(010) NaCoNi<sub>2</sub>O<sub>6</sub> surface [No. 12], 12.5 Å film; DFT (PBEsol); surface formation energy: 1.50 J m-2
(11-20) Ti<sub>3</sub>AsSe<sub>3</sub> surface [No. 176], 9.8 Å film; HSEsol (remark: doubtful: it includes the strain energy of another functional's geometry); surface formation energy: 1.01 J m-2
TiVRuSn [F-43m], (110) surface, 11.1 Å film; DFT (r2SCAN); surface formation energy: 1.96 J m-2
(0001) Ta<sub>4</sub>Mo surface [No. 166], 14.1 Å film; DFT (r2SCAN); surface formation energy: 3.48 J m-2
(11-20) AlGeP surface [No. 156], 7.8 Å film; PET-OMAD-S+D3(BJ) (machine-learned potential); surface formation energy: 1.30 J m-2
(11-20) MgCuP surface [No. 186], 5.9 Å film; HSE12s (remark: doubtful: it includes the strain energy of another functional's geometry); surface formation energy: 0.70 J m-2
(100) tetragonal thallium monosulfide surface [No. 140], 7.7 Å film; DFT (PBEsol); surface formation energy: 0.18 J m-2
(110) TaNbWSi<sub>6</sub> surface [No. 42], 8.0 Å film; PET-OMat-S (machine-learned potential); surface formation energy: 2.16 J m-2
(001) Mo<sub>3</sub>Pd<sub>2</sub>N surface [No. 213], 10.2 Å film; PET-MAD-S 1.6 (machine-learned potential); surface formation energy: 2.80 J m-2
(100) La<sub>3</sub>Pd surface [No. 62], 7.2 Å film; r²SCAN+SOC; surface formation energy: 0.88 J m-2
(100) Ti<sub>2</sub>TaGe<sub>2</sub> surface [No. 127], 6.8 Å film; hybrid DFT (HSE06) (remark: doubtful: it includes the strain energy of another functional's geometry); surface formation energy: 2.57 J m-2
BeCuGaSe3 [Cm], (010) surface, 7.7 Å film; hybrid DFT (HSE06); surface formation energy: 0.35 J m-2
Au3In3Sn2 [Pmm2], (110) surface, 4.8 Å film; DFT (r2SCAN) (remark: doubtful: it includes the strain energy of another functional's geometry); surface formation energy: 0.41 J m-2
(010) ordered Cd<sub>0.8</sub>Zn<sub>0.2</sub>Te surface [No. 8], 9.0 Å film; N12 (remark: doubtful: it includes the strain energy of another functional's geometry); surface formation energy: 0.17 J m-2
(001) lead(IV) sulfide surface [No. 205], 10.3 Å film; hybrid DFT (HSE06); surface formation energy: 0.17 J m-2
(100) Sc<sub>2</sub>Pd<sub>2</sub>Ga surface [No. 71], 8.5 Å film; r²SCAN+SOC (remark: doubtful: it includes the strain energy of another functional's geometry); surface formation energy: 1.55 J m-2
(001) Ta<sub>2</sub>WGe<sub>6</sub> surface [No. 21], 6.7 Å film; DFT (PBEsol); surface formation energy: 1.92 J m-2
Al2NP [R3m], (11-20) surface, 8.7 Å film; DFT (PBEsol); surface formation energy: 0.53 J m-2
Mg2MnNi3 [P63/mmc], (10-10) surface, 4.2 Å film; HISS (remark: doubtful: it includes the strain energy of another functional's geometry); surface formation energy: 1.18 J m-2
(11-20) MgBeZnTe<sub>3</sub> surface [No. 156], 6.4 Å film; hybrid DFT (HSE06); surface formation energy: 0.29 J m-2
(100) zinc telluride surface [No. 136], 11.1 Å film; bond-order (force field); surface formation energy: 0.47 J m-2 [experiment: ZnTe (F-43m): surface energy = 0.56 J/m² ((110) face, fracture energy, fracture experiments)]
(10-10) Rh<sub>3</sub>Sn surface [No. 194], 4.8 Å film; DFT (PBEsol); surface formation energy: 1.66 J m-2
YMnFeSi2 [I-4m2], (100) surface, 3.8 Å film; hybrid DFT (HSE06) (remark: doubtful: it includes the strain energy of another functional's geometry); surface formation energy: 1.63 J m-2
(110) TaAuAg surface [No. 129], 4.0 Å film; hybrid DFT (HSE06) (remark: doubtful: it includes the strain energy of another functional's geometry); surface formation energy: 1.58 J m-2